compound & symmetry & system & functional & remark & result \\
\hline
amorphous TiO₂ surface bearing 4.1 OH groups per nm² & - & bis(cyclopentadienyl)ruthenium adsorbed, A = 1.46 nm² per cell & transition-state theory on rev-vdW-DF2//r2SCAN+rVV10 & not checked against measurements; one patch of a glass that a learned potential made & activation energy for molecular desorption from the Arrhenius equation at 250 °C 0.81 eV; common logarithm of k_des in s⁻¹ for the molecularly adsorbed species leaving intact at 150 °C 6.7; common logarithm of k_des in s⁻¹ for the molecularly adsorbed species leaving intact at 250 °C 8.6; common logarithm of k_des in s⁻¹ for the molecularly adsorbed species leaving intact at 350 °C 9.8; common logarithm of k_des in s⁻¹ for the molecularly adsorbed species leaving intact at 450 °C 10.7 \\
amorphous SiO₂ bearing 1.4 free OH groups per nm² & - & ligand transfer O* + Htfac → O-H* + tfac* (tfac = trifluoroacetylacetonate), which hands tfac to a top Si atom (originally bonded to 4 O), surface area of 1.45 nm² per cell & rev-vdW-DF2//r2SCAN+rVV10 & not checked against measurements; one patch of a glass that a learned potential made; the site is in a strained three-membered ring; the surface is metastable, as it has a lower form & activation barrier relative to the adsorbed state 0.75 eV; TS energy relative to separated reactants 0.22 eV; effective activation energy Ea,eff (largest uphill climb from any state to a later one) 0.75 eV \\
CH₂CHCCH* on Rh(211) & - & - & optB88-vdW//rev-vdW-DF2 & the same calculation in rev-vdW-DF2 missed its lab check on binding energies & Gibbs free energy change on adsorption (harmonic) at 200 °C and 10 Pa -2.22 eV; Gibbs free energy change on adsorption (harmonic) at 300 °C and 10 Pa -1.92 eV; Gibbs free energy change on adsorption (harmonic) at 400 °C and 10 Pa -1.61 eV \\
clean GaAs(110) surface & - & Cl atom (bonded to Mo; one of 2 alike) of intact adsorbed MoO2Cl2, adsorbate coverage of 0.74 per nm² & r2SCAN ΔSCF on r2SCAN+rVV10 geometries & not checked against measurements & initial-state contribution to the chlorine 2p3/2 chemical shift from chlorine bonded to molybdenum in MoO₂Cl₂ vapour -1.16 eV \\
ordered Sc₀.₁₂₅Al₀.₈₇₅N & No. 8 & Clᵢ defect, ordered phase of the alloy & G₀W₀@r2SCAN + r2SCAN relaxation energies & a lower state may be missing; not converged with the cell's size; the host's gap may be too narrow; not checked against measurements & (0/-) defect level above the top of the valence band 3.17 eV \\
pristine NiSi(010) in the Pnma setting with b as the smallest lattice parameter & - & F atom (bonded to W, and to Si of the surface; F-W 2.13 Å, F-surface Si 1.83 Å) of intact adsorbed WF6, adsorbate coverage of 0.89 per nm² & PBEsol ΔSCF on r2SCAN+rVV10 geometries & its lab check passed, but had no case like this; the thin slab distorts; the surface is metastable, as it has a lower form; partly dissociated, with a bond stretched by over 18%; at best metastable, as a reacted form is lower & BE(F 1s) relative to the Fermi edge with single-line experimental calibration 685.10 eV \\
amorphous In-Ga-Zn oxide (In:Ga:Zn = 4:1:1) & - & Ga atom (bonded to 4 O; to 5 O without the defect; 2.85 Å from the defect) at interstitial H (charge +1; as a hydroxyl; nearest metals Ga at 2.4 Å, In at 2.7 Å, In at 2.7 Å, Ga at 2.9 Å and Ga at 3.1 Å) & HSE06 on r2SCAN geometries & such values missed their lab check; a learned potential made the glass & gallium-71 quadrupolar coupling C_Q 18.7 MHz \\
SiH2F adsorbed on Mo(111) & - & - & optB88-vdW//rev-vdW-DF2 & the same calculation in rev-vdW-DF2 missed its lab check & formation energy referenced to gas-phase HF, SiH₄ and H₂ -3.44 eV \\